r2SCAN+SOC predicts that Fr12Ga17Sn (Cm) has a calculated highest occupied to lowest unoccupied eigenvalue gap of 0.000 eV.